DFT results

the surface step Ru(CH3)* + O* → Ru(CH2)* + OH* on the (0001) face of ruthenium was studied in harmonic transition-state theory on optB88-vdW//rev-vdW-DF2 (remark: the same calculation in rev-vdW-DF2 missed its lab check on barriers), where its base-10 logarithm of the per-site forward rate constant in s⁻¹ at 200 °C and unit coverages equals -3.3, its base-10 logarithm of the per-site forward rate constant in s⁻¹ at 300 °C and unit coverages equals -0.7, its base-10 logarithm of the per-site forward rate constant in s⁻¹ at 400 °C and unit coverages equals 1.1 and its log10 of the reverse rate constant in s⁻¹ at 300 °C, per site at unit coverages equals 6.5.
CH4* dissociation to CH3* + H* on I/Ir(111) with 5.8 I atoms/nm² (1.03 nm² cell) was studied in harmonic transition-state theory on rev-vdW-DF2 (remark: this method missed its lab check on clean surfaces' barriers), where its log10 of the rate constant of the forward reaction in s⁻¹ at 200 °C equals 2.3, its log10 of the rate constant of the forward reaction in s⁻¹ at 300 °C equals 3.7, its log10 of the rate constant of the forward reaction in s⁻¹ at 400 °C equals 4.7, its log10 of the reverse rate constant in s⁻¹ at 300 °C, per site at unit coverages equals 6.1 and its common logarithm of the reaction probability per surface collision from the gas phase at 300 °C, layer blocking not included equals -7.6.
the reaction SiH2Br2* → SiH2Br* + Br* on Si-terminated hexagonal MoSi2(10-11) was studied in harmonic transition-state theory on r2SCAN+rVV10//rev-vdW-DF2 (remark: the same calculation in rev-vdW-DF2 missed its lab check on barriers; the saddle is mainly another motion than the bond's breaking; further bonds break past the saddle), where its log10 of the rate constant of the forward reaction in s⁻¹ at 200 °C equals 9.4, its log10 of the rate constant of the forward reaction in s⁻¹ at 300 °C equals 9.8, its log10 of the rate constant of the forward reaction in s⁻¹ at 400 °C equals 10.1 and its log10 of the reactive sticking probability at 300 °C equals -2.6.
Al(CH3)F* → AlF* + CH3* on Mo(321) was studied in harmonic transition-state theory on rev-vdW-DF2 (remark: this method missed its lab check on barriers), where its log10 of the rate constant of the forward reaction in s⁻¹ at 200 °C equals 12.1, its log10 of the rate constant of the forward reaction in s⁻¹ at 300 °C equals 12.2, its log10 of the rate constant of the forward reaction in s⁻¹ at 400 °C equals 12.2 and its log10 of the reverse rate constant in s⁻¹ at 300 °C, per site at unit coverages equals 6.7.
Within harmonic transition-state theory on rev-vdW-DF2, Ti(CH3)Cl* decomposition to Ti(CH3)* + Cl* on the Si termination of C49-TiSi2(021) in the a < c < b cell setting (remark: this method missed its lab check on barriers) is found to have a log10 of the rate constant of the forward reaction in s⁻¹ at 200 °C of 4.4, a log10 of the rate constant of the forward reaction in s⁻¹ at 300 °C of 5.9, a log10 of the rate constant of the forward reaction in s⁻¹ at 400 °C of 7.0 and a log10 of the reverse rate constant in s⁻¹ at 300 °C, per site at unit coverages of 8.7.
Within harmonic transition-state theory on RPBE//rev-vdW-DF2, F loss from adsorbed MoNF2 to give MoNF* and F* on β-Mo2N(001) with Mo/N termination is found to have a log10 of the rate constant of the forward reaction in s⁻¹ at 200 °C of 7.8, a log10 of the rate constant of the forward reaction in s⁻¹ at 300 °C of 8.8, a log10 of the rate constant of the forward reaction in s⁻¹ at 400 °C of 9.5 and a log10 of the reverse rate constant in s⁻¹ at 300 °C, per site at unit coverages of 6.7.
the reaction Si3H8* → SiH3SiHSiH3* + H* on Co/Si-terminated CoSi(100) was studied in harmonic transition-state theory on RPBE//rev-vdW-DF2 (remark: an adsorbate has partly split; it probably has a faster way to split; no saddle was found on the path), where its log10 of the rate constant of the forward reaction in s⁻¹ at 200 °C equals 10.8, its log10 of the rate constant of the forward reaction in s⁻¹ at 300 °C equals 11.4 and its log10 of the rate constant of the forward reaction in s⁻¹ at 400 °C equals 11.8.
Within harmonic transition-state theory on optB88-vdW//rev-vdW-DF2, the reaction cyclo[C(CH2CH3)CH2CH2CHCH]* → EtCpH* + H* on Rh(211) (EtCpH: 1-ethylcyclopentadiene) (remark: the same calculation in rev-vdW-DF2 missed its lab check on barriers) is found to have a log10 of the rate constant of the forward reaction in s⁻¹ at 200 °C of 11.1, a log10 of the rate constant of the forward reaction in s⁻¹ at 300 °C of 11.4, a log10 of the rate constant of the forward reaction in s⁻¹ at 400 °C of 11.6 and a log10 of the reverse rate constant in s⁻¹ at 300 °C, per site at unit coverages of 6.7.
Within harmonic transition-state theory on rev-vdW-DF2, Ta(NH2)Br3* → TaBr3* + NH2* on the N-terminated ε-TaN(10-11) surface (remark: this method missed its lab check on barriers; an earlier saddle may be higher; further bonds break past the saddle) is found to have a log10 of the rate constant of the forward reaction in s⁻¹ at 200 °C of 6.4, a log10 of the rate constant of the forward reaction in s⁻¹ at 300 °C of 7.6, a log10 of the rate constant of the forward reaction in s⁻¹ at 400 °C of 8.5 and a log10 of the reverse rate constant in s⁻¹ at 300 °C, per site at unit coverages of 2.8.
Within harmonic transition-state theory on optB88-vdW//rev-vdW-DF2, CH3CH(CH2)CH3 detachment on Al/Co-terminated CoAl(110) (Al(CH3CH(CH2)CH3)(acac) → Al(acac) + CH3CH(CH2)CH3, all species adsorbed) (acac: acetylacetonate) (remark: the same calculation in rev-vdW-DF2 missed its lab check on barriers; the program warned about an electronic state; an earlier saddle may be higher) is found to have a log10 of the rate constant of the forward reaction in s⁻¹ at 200 °C of 7.0, a log10 of the rate constant of the forward reaction in s⁻¹ at 300 °C of 8.5 and a log10 of the rate constant of the forward reaction in s⁻¹ at 400 °C of 9.4.
the reaction acac* → CH3C(CH)O* + CH3CO* on Cu(111) (acac: acetylacetonate) was studied in harmonic transition-state theory on RPBE//rev-vdW-DF2, where its log10 of the rate constant of the forward reaction in s⁻¹ at 200 °C equals -3.1, its log10 of the rate constant of the forward reaction in s⁻¹ at 300 °C equals -0.4, its log10 of the rate constant of the forward reaction in s⁻¹ at 400 °C equals 1.4 and its log10 of the reverse rate constant in s⁻¹ at 300 °C, per site at unit coverages equals 7.6.
the decomposition of surface-bound CH3N to surface-bound CH3 and nitrogen adatom on Co(0001) was studied in harmonic transition-state theory on optB88-vdW//rev-vdW-DF2 (remark: the same calculation in rev-vdW-DF2 missed its lab check on barriers), where its log10 of the rate constant of the forward reaction in s⁻¹ at 200 °C equals -2.7, its log10 of the rate constant of the forward reaction in s⁻¹ at 300 °C equals 0.1, its log10 of the rate constant of the forward reaction in s⁻¹ at 400 °C equals 2.0 and its log10 of the reverse rate constant in s⁻¹ at 300 °C, per site at unit coverages equals 1.1.
Within harmonic transition-state theory on RPBE//rev-vdW-DF2, I loss from SiClI2* to give SiClI* and I* on the Si-terminated (210) facet of TiSi (axis convention b < c < a) (remark: no saddle, as the path falls straight to the products) is found to have a log10 of the rate constant of the forward reaction in s⁻¹ at 200 °C of 11.9, a log10 of the rate constant of the forward reaction in s⁻¹ at 300 °C of 12.1, a log10 of the rate constant of the forward reaction in s⁻¹ at 400 °C of 12.2 and a log10 of the reverse rate constant in s⁻¹ at 300 °C, per site at unit coverages of 12.2.
Within harmonic transition-state theory on optB88-vdW//rev-vdW-DF2, the reaction Me-amd* → CH3NC(CH3)NCH2* + H* on Al/Ir-terminated IrAl(110) (Me-amd: N,N'-dimethylacetamidinate) (remark: the same calculation in rev-vdW-DF2 missed its lab check on barriers) is found to have a log10 of the rate constant of the forward reaction in s⁻¹ at 200 °C of 6.8, a log10 of the rate constant of the forward reaction in s⁻¹ at 300 °C of 7.9, a log10 of the rate constant of the forward reaction in s⁻¹ at 400 °C of 8.6 and a log10 of the reverse rate constant in s⁻¹ at 300 °C, per site at unit coverages of 2.7.
the reaction Al(CH3CH(CH2)CH3)2(CH3CH(CH3)O)* → Al(CH3CH(CH2)CH3)2* + CH3CH(CH3)O* on Al-terminated γ-TiAl(110) was studied in harmonic transition-state theory on RPBE//rev-vdW-DF2, where its log10 of the rate constant of the forward reaction in s⁻¹ at 200 °C equals 6.2, its log10 of the rate constant of the forward reaction in s⁻¹ at 300 °C equals 7.4, its log10 of the rate constant of the forward reaction in s⁻¹ at 400 °C equals 8.3, its log10 of the reverse rate constant in s⁻¹ at 300 °C, per site at unit coverages equals 6.5 and its log10 of the reactive sticking probability at 300 °C equals -10.4.
Within harmonic transition-state theory on r2SCAN+rVV10//rev-vdW-DF2, the reaction SiCl4* → SiCl3* + Cl* on Si-terminated tetragonal WSi2(112) (remark: the same calculation in rev-vdW-DF2 missed its lab check on barriers; the saddle is mainly another motion than the bond's breaking) is found to have a log10 of the rate constant of the forward reaction in s⁻¹ at 200 °C of 6.5, a log10 of the rate constant of the forward reaction in s⁻¹ at 300 °C of 7.5, a log10 of the rate constant of the forward reaction in s⁻¹ at 400 °C of 8.2, a log10 of the reverse rate constant in s⁻¹ at 300 °C, per site at unit coverages of -6.9 and a log10 of the reactive sticking probability at 300 °C of -4.9.